Computed values

A strontium interstitial in SrMgGe (No. 62) (under the most favorable growth conditions for the defect) was studied in r2SCAN with HSE06 band edges (remark: further charges may be stable), where its formation energy with Fermi level at valence band top (charge +2) equals 2.98 eV, its formation energy with Fermi level at valence band top (charge +1) equals 3.35 eV and its formation energy with Fermi level at valence band top (charge 0) equals 3.73 eV.
Ti12NiIn3 (P4/mmm) was studied in DFT-r2SCAN, where its magnetisation equals 0.68 T and its spin polarisation at Fermi level equals 48 %.
Within r2SCAN+U, Ba3EuI8 (I4/mmm) is found to have a Curie Weiss temperature of -0.30 K.
Within DFT-r2SCAN, Pb2HgF6 (No. 71) is found to have a field gradient's asymmetry (Pb) of 0.05, a field gradient Vzz (Hg) of 5.67 ×10²¹ V/m², a field gradient's asymmetry (Hg) of 0.84, a quadrupole coupling size (Hg) of 53.0 MHz and a highest NQR line (Hg) of 29.5 MHz.
Within r2SCAN + spin-orbit coupling, MnCu3 (No. 59) is found to have a magnetic anisotropy constant of 0.040 MJ/m³, a magnetic anisotropy energy of 0.012 meV per magnetic atom, a magnetic anisotropy field of 0.10 T, a magnetic hardness parameter of 0.23 and a bound on the energy product of 72 kJ/m³.
Sr3Cu2Fe2O5S2 (No. 139) was studied in r2SCAN + spin-orbit coupling, where its orbital moments (spins along c, Fe) equals 0.017 μB and its orbital moments (spins along [110], Fe) equals 0.018 μB.
Within DFT-r2SCAN, Sr2BN2Br (No. 166) (600 K) is found to have a four phonon percent of heat carrying phonons scattering of 23 and a tunnelling percent of conductivity of 6.
Within DFT-r2SCAN, Co2Si (No. 62) is found to have a width of hyperbolic range of 0.00 eV.
the SiO2(0001) (quartz type)–Pt(111) interface was studied in r2SCAN+rVV10, where its spacing equals 3.08 Å.
Sc8Fe2Pt (No. 12) was studied in DFT-r2SCAN, where its field gradient Vzz (Pt) equals 43.5 ×10²¹ V/m² and its field gradient's asymmetry (Pt) equals 0.44.
A nitrogen substitutional on oxygen in Ba2OSe (No. 31) (under the most favorable growth conditions for the defect) was studied in r2SCAN+rVV10 with HSE06 band edges, where its formation energy with Fermi level in mid gap equals 0.91 eV.
CuNiP2O7 (No. 5) (300 K) was studied in r2SCAN+U, where its lattice thermal conductivity (a) equals 1.2 W/(m K).
Within r2SCAN+rVV10, CuMnInSe3 (No. 8) is found to have a vibrational free energy (200 K) of -5 meV/atom.
W6Fe6C (No. 227) was studied in DFT-r2SCAN, where its lowest plasmon equals 22.70 eV.
Within DFT-r2SCAN, Mn4Pd5Pt4 (No. 87) is found to have a field gradient Vzz (Pt) of 4.53 ×10²¹ V/m² and a field gradient's asymmetry (Pt) of 0.61.
RaFeAsO (No. 129) was studied in DFT-r2SCAN, where its mean Bader basin volume (Ra) equals 31.8 Å³, its mean Bader basin volume (Fe) equals 14.7 Å³, its mean Bader basin volume (As) equals 32.3 Å³ and its mean Bader basin volume (O) equals 16.5 Å³.